1. hydroxylated α-cristobalite SiO2(101) (single silanols, 4.9 OH/nm²), N atom (in C2H8NOSi; bonded to 2 C and Si) of the adsorbed product of the step O-SiH(NMe2)2* + H2O → O-SiH(NMe2)(OH)* + HNMe2 (earlier: SiH(NMe2)3 binds at O-H and loses NMe2 as HNMe2), adsorption density 0.61 nm⁻²: r²SCAN ΔSCF on r²SCAN+rVV10 geometries (remark: not checked against measurements; the product may have lower forms) N 1s binding energy shift with respect to N bound to 2 C and one Si in gaseous tris(dimethylamino)silane 0.47 eV, initial-state N 1s CLS (ref.: N bonded to 2 C and Si in gas-phase TDMAS, SiH(NMe2)3) 0.89 eV, final-state (screening) part of the N 1s shift (relative to N bonded to 2 C and Si in gaseous SiH(NMe2)3) -0.42 eV
2. beta-Si3N4 [P63/m], Os on Si's site, charge 0, atom: N with 2 Si at 1.71 to 1.73 Å and 1 Os at 1.86 Å, 1.9 Å from the defect: PBEsol ΔSCF on r²SCAN geometries (remark: such values missed their lab check) N 1s XPS chemical shift vs. the equivalent site in the defect-free crystal 0.26 eV, N 1s BE shift referenced to the mean over N sites in the pristine host -0.03 eV